Simulation summary

crystal & system & method & remark & result \\
\hline
Si(001) 2x1 (rest of the surface covered with Cl) & reaction Si3H8(g) → Si3H7* + H* (dissociative adsorption) at the two atoms of one dimer (bare Si and bare Si), 2.36 nm² supercell & transition-state theory on HSE06-D3(BJ)//r2SCAN+rVV10 with a ωB97M-V cluster correction & r2SCAN+rVV10 missed its lab check on barriers & log10 of the rate of crossing the barrier in s⁻¹ (from the gas at 1 Torr, per free site, 400 °C) 3.2; log10 of the rate of crossing the barrier in s⁻¹ (from the gas at 1 Torr, per free site, 600 °C) 2.5; log10 of the rate of crossing the barrier in s⁻¹ (from the gas at 1 Torr, per free site, 800 °C) 2.2; log10 of the rate of crossing the barrier in s⁻¹ (from the gas at 1 Torr, per free site, 1000 °C) 2.0; log10 of the rate constant of crossing the barrier in s⁻¹ (from the adsorbed state, 400 °C) 9.6; log10 of the rate constant of crossing the barrier in s⁻¹ (from the adsorbed state, 600 °C) 10.2 \\
β-Si$_3$N$_4$(0001) terminated with 6.0 NH$_2$ and 6.0 NH groups per nm² & reaction N-WF3(NH2)2* + NH3 → N-WF2(NH2)3* + HF (co-reactant's ligand exchange; following N-H* + WF6 → N-WF5* + HF and then N-WF5* + NH3 → N-WF4(NH2)* + HF and then N-WF4(NH2)* + NH3 → N-WF3(NH2)2* + HF; the grafted W is bonded to one N of the surface; one surface proton has also moved), 1.50 nm² supercell & transition-state theory on RPBE//r2SCAN+rVV10 & r2SCAN+rVV10 missed its lab check on barriers; a higher saddle may lie on the way; the products lie above the transition state; this method's largest rise lies between other states & log10 of the rate of crossing the barrier in s⁻¹ (from the gas at 1 Torr, per free site, 100 °C) -6.4; log10 of the rate of crossing the barrier in s⁻¹ (from the gas at 1 Torr, per free site, 200 °C) -4.5; log10 of the rate of crossing the barrier in s⁻¹ (from the gas at 1 Torr, per free site, 300 °C) -3.1; log10 of the rate of crossing the barrier in s⁻¹ (from the gas at 1 Torr, per free site, 400 °C) -2.2 \\
a-Si$_2$N$_2$O with coverages of 1.7 nm⁻² for NH$_2$, 3.4 nm⁻² for OH and 3.4 nm⁻² for NH & etch step (*NH)(*O)Si(OH)2 + H2O(g) → (*NH)Si(OH)3 + *OH (H2O breaking the Si-O back bond, with a neighbouring group of the surface as the proton's relay; once the site has reacted with 1 H2O), four-coordinate Si site, Si-O = 1.62/1.63/1.66 Å and Si-N = 1.71 Å in the initial state, 1.66 Å bond dissociates, 1.18 nm² periodic cell & transition-state theory on rev-vdW-DF2//r2SCAN+rVV10 & r2SCAN+rVV10 missed its lab check on barriers; its edge-sharing tetrahedra may be unusually reactive; one patch of a glass that a learned potential made; one site of one small amorphous model; the surface is metastable, as it has a lower form & log10 of the rate of crossing the barrier in s⁻¹ (from the gas at 1 Torr, per free site, 250 °C) -10.6; log10 of the rate of crossing the barrier in s⁻¹ (from the gas at 1 Torr, per free site, 600 °C) -5.7; log10 of the rate constant of crossing the barrier in s⁻¹ (from the adsorbed state, 25 °C) -20.4; log10 of the rate constant of crossing the barrier in s⁻¹ (from the adsorbed state, 250 °C) -6.6; log10 of the rate constant of crossing the barrier in s⁻¹ (from the adsorbed state, 600 °C) 0.8 \\
α-cristobalite SiO$_2$(101) with a single-silanol surface concentration of 4.9 × 10¹⁴ cm⁻² & reaction O-SnCl3* + NH3 → O-SnCl2(NH2)* + HCl (co-reactant's ligand exchange; following O-H* + SnCl4 → O-SnCl3* + HCl; the grafted Sn is bonded to one O of the surface), 1.63 nm² supercell & transition-state theory on rev-vdW-DF2//r2SCAN+rVV10 & r2SCAN+rVV10 missed its lab check on barriers; a lower path may exist; the products lie above the transition state & log10 of the rate of crossing the barrier in s⁻¹ (from the gas at 1 Torr, per free site, 300 °C) 2.0; log10 of the rate of crossing the barrier in s⁻¹ (from the gas at 1 Torr, per free site, 400 °C) 2.0; log10 of the rate constant of crossing the barrier in s⁻¹ (from the adsorbed state, 100 °C) -3.1; log10 of the rate constant of crossing the barrier in s⁻¹ (from the adsorbed state, 200 °C) 0.0; log10 of the rate constant of crossing the barrier in s⁻¹ (from the adsorbed state, 300 °C) 2.1; log10 of the rate constant of crossing the barrier in s⁻¹ (from the adsorbed state, 400 °C) 3.6 \\
adsorbate-free Si$_{0.5}$Ge$_{0.5}$(001)-(2×1) with its in-plane lattice constrained to that of Si (−2.0%) & reaction SiH3CH3(g) → SiH2CH3* + H* (dissociative adsorption; SiH2CH3 goes to the Ge atom and H to the Si atom) at the two atoms of one dimer (bare Si and bare Ge), 2.36 nm² surface cell & transition-state theory on rev-vdW-DF2//r2SCAN+rVV10 & r2SCAN+rVV10 missed its lab check on barriers; one random arrangement of the alloy & log10 of the rate of crossing the barrier in s⁻¹ (from the gas at 1 Torr, per free site, 400 °C) 2.3; log10 of the rate of crossing the barrier in s⁻¹ (from the gas at 1 Torr, per free site, 600 °C) 2.3; log10 of the rate of crossing the barrier in s⁻¹ (from the gas at 1 Torr, per free site, 800 °C) 2.4; log10 of the rate of crossing the barrier in s⁻¹ (from the gas at 1 Torr, per free site, 1000 °C) 2.5; log10 of the rate constant of crossing the barrier in s⁻¹ (from the adsorbed state, 400 °C) 9.3; log10 of the rate constant of crossing the barrier in s⁻¹ (from the adsorbed state, 600 °C) 10.1 \\
diamond(110):H & reaction H(g) + H* → H2(g) (abstraction by a radical) at a surface C atom, 1.07 nm² surface cell & transition-state theory on RPBE//r2SCAN+rVV10 & r2SCAN+rVV10 missed its lab check on barriers & log10 of the rate of crossing the barrier in s⁻¹ (from the gas at 1 Torr, per free site, 700 °C) 5.3; log10 of the rate of crossing the barrier in s⁻¹ (from the gas at 1 Torr, per free site, 900 °C) 5.3; log10 of the rate of crossing the barrier in s⁻¹ (from the gas at 1 Torr, per free site, 1100 °C) 5.3 \\
(111) face of germanium capped with hydrogen atoms & reaction Si2Cl6(g) + H* → SiCl3* + SiHCl3(g) (exchange with a surface group; the two bonds swap partners) at a surface Ge atom, 1.25 nm² surface cell & transition-state theory on RPBE//r2SCAN+rVV10 & not checked against measurements & log10 of the rate of crossing the barrier in s⁻¹ (from the gas at 1 Torr, per free site, 300 °C) -27.5; log10 of the rate of crossing the barrier in s⁻¹ (from the gas at 1 Torr, per free site, 400 °C) -23.2; log10 of the rate of crossing the barrier in s⁻¹ (from the gas at 1 Torr, per free site, 500 °C) -20.1 \\
hydrogen-passivated (2×1) reconstruction of the germanium (001) surface, outside the reaction site & reaction SiH2Cl2(g) → SiH2Cl* + Cl* (dissociative adsorption; SiH2Cl goes to the P atom and Cl to the Ge atom) at the two atoms of one dimer (bare Ge and bare P), 2.56 nm² surface cell & transition-state theory on rev-vdW-DF2//r2SCAN+rVV10 & r2SCAN+rVV10 missed its lab check on barriers & log10 of the rate of crossing the barrier in s⁻¹ (from the gas at 1 Torr, per free site, 300 °C) -0.1; log10 of the rate of crossing the barrier in s⁻¹ (from the gas at 1 Torr, per free site, 400 °C) 0.1; log10 of the rate of crossing the barrier in s⁻¹ (from the gas at 1 Torr, per free site, 500 °C) 0.2; log10 of the rate constant of crossing the barrier in s⁻¹ (from the adsorbed state, 300 °C) 8.2; log10 of the rate constant of crossing the barrier in s⁻¹ (from the adsorbed state, 400 °C) 8.7; log10 of the rate constant of crossing the barrier in s⁻¹ (from the adsorbed state, 500 °C) 9.1 \\
H-terminated Ge(001)-(2×1) & reaction SiH3CH3(g) + H* → SiH2CH3* + H2(g) (exchange with a surface group; the two bonds swap partners) at a surface Sn atom next to Ge, 2.56 nm² surface cell & transition-state theory on ωB97M-V//r2SCAN+rVV10 & not checked against measurements; a lower path may exist & log10 of the rate of crossing the barrier in s⁻¹ (from the gas at 1 Torr, per free site, 300 °C) -16.6; log10 of the rate of crossing the barrier in s⁻¹ (from the gas at 1 Torr, per free site, 400 °C) -13.7; log10 of the rate of crossing the barrier in s⁻¹ (from the gas at 1 Torr, per free site, 500 °C) -11.6; log10 of the rate constant of crossing the barrier in s⁻¹ (from the adsorbed state, 300 °C) -9.0; log10 of the rate constant of crossing the barrier in s⁻¹ (from the adsorbed state, 400 °C) -5.8; log10 of the rate constant of crossing the barrier in s⁻¹ (from the adsorbed state, 500 °C) -3.4 \\
AlOF in the amorphous phase & ligand transfer F* + GeCl4 → Cl* + GeFCl3, which hands Cl to a top Al atom (originally bonded to 4 F and 2 O), 1.39 nm² surface cell & transition-state theory on r2SCAN+rVV10 & this method missed its lab check on barriers; one site of one small amorphous model; the starting site has a lower form & log10 of the rate of crossing the barrier in s⁻¹ (from the gas at 1 Torr, per free site, 150 °C) -4.5; log10 of the rate of crossing the barrier in s⁻¹ (from the gas at 1 Torr, per free site, 250 °C) -3.5; log10 of the rate of crossing the barrier in s⁻¹ (from the gas at 1 Torr, per free site, 350 °C) -2.8; log10 of the rate constant of crossing the barrier in s⁻¹ (from the adsorbed state, 150 °C) 0.9; log10 of the rate constant of crossing the barrier in s⁻¹ (from the adsorbed state, 250 °C) 3.0; log10 of the rate constant of crossing the barrier in s⁻¹ (from the adsorbed state, 350 °C) 4.3 \\
InN(10$\bar{1}$0) surface without adsorbates & reaction NH2N(CH3)2(g) → NH2* + N(CH3)2* (dissociative adsorption; NH2 goes to the In atom and N(CH3)2 to the N atom) at two bonded surface atoms (bare In and bare N), 1.61 nm² surface cell & transition-state theory on rev-vdW-DF2//r2SCAN+rVV10 & r2SCAN+rVV10 missed its lab check on barriers; a carrier lies partly on the slab's underside; a higher saddle may lie on the way & log10 of the rate of crossing the barrier in s⁻¹ (from the gas at 1 Torr, per free site, 400 °C) -2.8; log10 of the rate of crossing the barrier in s⁻¹ (from the gas at 1 Torr, per free site, 550 °C) -2.2; log10 of the rate of crossing the barrier in s⁻¹ (from the gas at 1 Torr, per free site, 700 °C) -1.8; log10 of the rate constant of crossing the barrier in s⁻¹ (from the adsorbed state, 400 °C) -2.7; log10 of the rate constant of crossing the barrier in s⁻¹ (from the adsorbed state, 550 °C) 0.2; log10 of the rate constant of crossing the barrier in s⁻¹ (from the adsorbed state, 700 °C) 2.2 \\
InAs(110) surface without adsorbates & reaction PH3(g) → PH2* + H* (dissociative adsorption; PH2 goes to the In atom and H to the As atom) at two bonded surface atoms (bare In and bare As), 1.57 nm² surface cell & transition-state theory on rev-vdW-DF2//r2SCAN+rVV10 & r2SCAN+rVV10 missed its lab check on barriers & log10 of the rate of crossing the barrier in s⁻¹ (from the gas at 1 Torr, per free site, 400 °C) -3.2; log10 of the rate of crossing the barrier in s⁻¹ (from the gas at 1 Torr, per free site, 550 °C) -2.0; log10 of the rate of crossing the barrier in s⁻¹ (from the gas at 1 Torr, per free site, 700 °C) -1.2; log10 of the rate constant of crossing the barrier in s⁻¹ (from the adsorbed state, 400 °C) 2.8; log10 of the rate constant of crossing the barrier in s⁻¹ (from the adsorbed state, 550 °C) 4.5; log10 of the rate constant of crossing the barrier in s⁻¹ (from the adsorbed state, 700 °C) 5.7 \\